Simulation summary

Crystal; Symmetry; System; experiment; Functional; Remark; Result
B3 aluminium phosphide(110); -; 5.8 Å slab; -; RPBE+D3; -; ionisation energy 5.53 eV
titanium mononitride (TiN); -; -; -; r²SCAN; doubtful: the k-mesh, or the interpolation on it, may be too coarse; electronic density of states near the Fermi level (within about 0.4 eV) 0.405 states/eV per atom
Ba6BiAgN2; P-6m2; -; -; PBEsol; -; "calculated density 5.997 g/cm3; mean distance to the closest neighbouring atom 2.867 Å; cell length a 7.543 Å; mean Bi–neighbor distance (12 nearest neighbors) 3.885 Å; mean Ag–neighbor distance (12 nearest neighbors) 3.887 Å"
Al6VZr; P4/mmm; neutral Al antisite on the vanadium site (Al_V), 32-atom cell, μ_i = μ_i(pure element); -; PBE+rVV10L; doubtful: it includes the strain energy of another functional's geometry; ΔE_f 0.77 eV
ordered Ga0.6Al0.4P; R3m; -; -; HSE06+D3(BJ); -; calculated E_g 2.30 eV
Zn2PI(11-20); R3m; 8.1 Å slab; -; revPBE; -; CBM depth below vacuum 3.25 eV
HfZrSnSe6; -; sheet; -; optB88-vdW; -; ionisation energy 5.94 eV
Ge2N2O; Cmc21; -; -; r²SCAN; -; "arithmetic mean of the Voigt and Reuss shear moduli 65.77 GPa; E_Hill 157.0 GPa"
Zr2HfN2; P2/m; -; -; PBE; -; enthalpy of formation -1.46 eV per atom
yttrium monoselenide (YSe); I4/mmm; at a (001) biaxial strain of -2.4%; -; PBEsol; -; "cell length a 3.928 Å; lattice parameter c 5.719 Å"
PtCoTi2Si2(010); P21/m; 7.4 Å slab; -; PBE; -; electronic density of states near the Fermi level (within about 0.2 eV) 0.926 states/eV per atom
Al3CuCo(11-20); P3m1; 8.1 Å slab; -; PBEsol; -; "mean distance to the closest neighbouring atom 2.395 Å; vertical distance between the film's topmost and bottommost nuclei 6.225 Å; minimum interatomic distance 2.315 Å"
CuPt-ordered In0.5Ga0.5P(11-20); -; 6.0 Å slab; -; PET-MAD-S 1.6 (machine-learned potential); -; E_surf 0.79 J/m2
Mo3Nb2; C2/m; -; -; MACE-MPA-0 (machine-learned potential); -; lowest zone-center optical phonon frequency (negative if imaginary) 151.1 cm-1
cubic indium(III) nitride(110); -; 7.1 Å slab; InN (P63mc): electron affinity = 5.8 eV; PBE+D4; -; CBM depth below vacuum 4.66 eV
ZnCdSeTe(11-20); R3m; 6.6 Å slab; -; r²SCAN; -; calculated lowest direct band-gap energy E_dir 1.920 eV